Computed values

Compound, System, Method, Remark, IR intensity per cell with the field normal to the surface [km/mol]
α-cristobalite SiO2(101) with 2.4 OSiMe3 and 2.4 OH per nm², "band of the antisymmetric C-H stretch of CH3 bonded to Si (4 modes per cell) at the reacting site before the step O-H* + SiMe3(NMe2) → O-SiMe3* + HNMe2, 1.6 nm² cell", rev-vdW-DF2, not checked against measurements; one of several forms of this termination, 6.5